* vitreous GeS2, reaction S-S + HF → S-F + H-S of one molecule with one S-S bond, averaged over 3 representative bonds: r²SCAN+rVV10 (remark: this method missed its lab check on reaction energies; a learned potential made the glass; many such bonds gave no path) energy of the product minus that of the free molecule plus the empty glass 1.13 eV
* theta-CuAl2: r²SCAN + Boltzmann transport (remark: this method missed its lab check) electrical resistivity due to phonon scattering at 373 K, current along a 7.18 μΩ·cm, c-axis phonon-limited resistivity at 373 K 6.86 μΩ·cm, orientationally averaged phonon-limited resistivity at 373 K 7.07 μΩ·cm
* Al [Fm-3m], bound vacancy–nitrogen pair, equilibrium vacancies, 1 bar NH3 + 1 bar H2, compound formation excluded: PBEsol on rescaled r²SCAN geometries (remark: not checked against measurements; a site further from the vacancy may bind it more) log₁₀ ceq (dissolved N atoms per host atom, T = 100 °C) -8.5, log₁₀ ceq (dissolved N atoms per host atom, T = 400 °C) -3.6
* aqueous reaction H2O2 + H16Si10 (SMILES [SiH2]1[SiH]2[SiH2][SiH]3[SiH2][SiH]1[SiH2][SiH]([SiH2]2)[SiH2]3) → H2O + H16OSi10 (SMILES O[Si]12[SiH2][SiH]3[SiH2][SiH]([SiH2][SiH]([SiH2]3)[SiH2]1)[SiH2]2), purely implicit solvation in pure water, undissociated molecules at 1 M: DLPNO-CCSD(T)/CBS//B3LYP-D4 plus ωB97M-V/SMD solvation (remark: checked against only a few measurements) G(products) − G(reactants) at 25 °C -404.4 kJ/mol
* non-crystalline In–Ga–Zn oxide with [In]:[Ga]:[Zn] = 4:2:3, O atom (bonded to 2 In and 1 Zn; 3.11 Å from the defect) at an O vacancy holding two H (charge 0; as two H on metals; the missing O was bonded to 4 In; nearest metals In at 2.1 Å, In at 2.2 Å, In at 2.6 Å, In at 2.6 Å and In at 3.3 Å): DFT-r2SCAN (remark: such values missed their lab check; a learned potential made the glass) ¹⁷O NMR quadrupolar coupling parameter C_Q 5.67 MHz, asymmetry ηQ of the quadrupole coupling tensor 0.16
* gaseous Mn(MeCp)(CO)3⁻, doublet, anion of: tricarbonyl(methylcyclopentadienyl)manganese: ωB97X-D3(BJ) (remark: a structure keeps a stray imaginary mode; the ion is at best metastable) Hirshfeld charge on Mn -0.01 e, net Hirshfeld charge on the C₅H₄Me ligand -0.36 e, stockholder (Hirshfeld) charge on each carbon monoxide ligand -0.21 e, Hirshfeld spin density on Mn 0.83, Hirshfeld spin population on the MeCp ligand 0.14, minimum Hirshfeld spin population on a single CO ligand -0.03
* the reaction CH3C* → CH2C* + H* on Si-terminated tetragonal WSi2(112): optB88-vdW//rev-vdW-DF2 (remark: not checked against measurements; the surface itself rearranges) reaction energy for separately adsorbed reactants and products 0.17 eV
* zinc-blende AlP [F-43m], Cl_P defect, [defect] = 1×10²⁰ cm⁻³, q = +2, ignoring scattering from mobile carriers: r²SCAN + T-matrix and Boltzmann transport (remark: this method missed its lab check on dopants that give free carriers; the defect's scattering is probably a little low) κL (300 K, boundary MFP 20 nm) 11.6 W/(m·K), κL (300 K, boundary MFP 100 nm) 23.7 W/(m·K), κL (300 K, boundary MFP 1000 nm) 37.0 W/(m·K)
* Cu [Fm-3m], randomly placed Al atoms on Cu sites, 12.0 per 100 lattice sites: DFT-PBEsol density 8.44 g/cm^3, ΔV/V0 vs. the defect-free crystal with equal site count (uncertainty ≥ 0.5 percentage points) 3.3 %
* gas-phase reaction AlH2(acac) → AlH(CH3C(O)CHC(CH2)O) + H2, acac: acetylacetonate: PBE0-D3(BJ) abs(ν_imag) at the TS 1003 cm^-1, transition-state C–H bond length for the bond being broken 1.559 Å, transition-state Al–H bond length for the bond being broken 1.824 Å, H–H separation in the transition state for the incipient bond 0.996 Å
* otherwise H-covered Si(001)-2×1, reaction SiH2Cl2(g) → SiH2Cl* + Cl* (dissociative adsorption; SiH2Cl goes to the Sn atom and Cl to the Si atom) at the two atoms of one dimer (bare Si and bare Sn), 2.36 nm² cell: transition-state theory on rev-vdW-DF2//r²SCAN+rVV10 (remark: r2SCAN+rVV10 missed its lab check on barriers; a barrierless path may exist) log10(rate/s⁻¹) per free site from the gas at 1 Torr, 400 °C 0.5, log10(rate/s⁻¹) per free site from the gas at 1 Torr, 600 °C 0.8, log10(rate/s⁻¹) per free site from the gas at 1 Torr, 800 °C 1.0, log10(rate/s⁻¹) per free site from the gas at 1 Torr, 1000 °C 1.2, log10(k/s⁻¹) from the adsorbed state at 400 °C 8.7, log10(k/s⁻¹) from the adsorbed state at 600 °C 9.4
* HfZrO4 [Pc], Mg_Hf defect, ordered phase of the alloy, minimum-energy defect configuration at each q: DFT-HSE06 (remark: the supercell may bias an open shell's anisotropy; not checked against measurements) (-1/-2) charge transition level above the VBM at -1.5% hydrostatic volume change 1.109 eV, (-1/-2) charge transition level above the VBM at +1.5% hydrostatic volume change 1.066 eV, (-1/-2) charge transition level above the VBM at -2% biaxial strain in the (001) plane 1.165 eV, (-1/-2) charge transition level above the VBM at +2% biaxial strain in the (001) plane 1.025 eV, ε(-1/-2) − E_VBM under [100] uniaxial stress at -1% strain 1.084 eV, ε(-1/-2) − E_VBM under [100] uniaxial stress at +1% strain 1.091 eV
* otherwise H-passivated Ge(110) surface, reaction SiH2Cl2(g) → SiHCl2* + H* (dissociative adsorption) at two bonded surface atoms (bare Ge and bare Ge), surface supercell of 1.36 nm²: transition-state theory on HSE06-D3(BJ)//r²SCAN+rVV10 (remark: r2SCAN+rVV10 missed its lab check on barriers) log10(rate/s⁻¹) per free site from the gas at 1 Torr, 300 °C -1.5, log10(rate/s⁻¹) per free site from the gas at 1 Torr, 400 °C -1.1, log10(rate/s⁻¹) per free site from the gas at 1 Torr, 500 °C -0.8, log10(k/s⁻¹) from the adsorbed state at 300 °C 4.9, log10(k/s⁻¹) from the adsorbed state at 400 °C 5.8, log10(k/s⁻¹) from the adsorbed state at 500 °C 6.6
* amorphous InGaZnO4 with a low mass density of 5.53 g cm⁻³, O atom (bonded to 3 In and 1 Zn; 3.78 Å from the defect) at an O vacancy (charge +2; the missing O was bonded to 3 In and 1 Zn; nearest metals In at 2.2 Å, In at 2.4 Å, In at 2.8 Å, In at 3.3 Å and Zn at 3.5 Å): HSE06 on r²SCAN geometries (remark: such values missed their lab check; a learned potential made the glass; includes a lasting rearrangement of the glass) ¹⁷O NMR quadrupolar coupling parameter C_Q 2.70 MHz
* YNb6Sn6 [P6/mmm], geometry optimized at the r²SCAN level: LAK + Boltzmann transport with a constant relaxation time (remark: the same calculation in r2SCAN missed its lab check on Hall coefficients for a constant mean free path) ordinary Hall coefficient for B ∥ a and ωcτ ≪ 1 at 295 K (RH < 0 for electrons) 7.15 ×10⁻¹⁰ m³/C, ordinary Hall resistivity per unit field ρH/B at 295 K for weak B along c (negative for electron-like conduction) 15.1 ×10⁻¹⁰ m³/C, ordinary RH at 295 K (low-field limit, directional average, negative if electron-like) 9.80 ×10⁻¹⁰ m³/C
* N2 on a Si0.5Ge0.5(100) slab with Si-bound OH and Ge-bound H on each dimer, on alternating sides of the row, adsorbed without dissociation, 0.82/nm²: r²SCAN+rVV10 (remark: one random arrangement of the alloy) deformation energy of the surface 0.02 eV, adsorbate distortion energy 0.00 eV, E_int between the deformed adsorbate and surface -0.17 eV, nonlocal dispersion contribution to the adsorption energy -0.08 eV, change in vibrational zero-point energy (ZPE) due to adsorption 0.02 eV, ω_max of the adsorbate (harmonic) 2434 cm^-1